DFT results

Q: What does HSE06+D3(BJ) give for trigonal ZrMo3S5Te3 [P3m1]?
A: The density of states within about 0.4 eV of the Fermi energy is 0.152 states/eV per atom, the spin polarization P close to the Fermi level is 28.92 % and the largest local spin magnetic moment μ_spin is 0.402 μB.

Task: estimate the GFN1-xTB (tight binding) result for TaNb2ZrS8 [P-6m2] (remark: doubtful: it relaxed to a cell whose proportions differ from the given one's by over 8%).
Answer: density of states within about 0.4 eV of the Fermi energy 0.856 states/eV per atom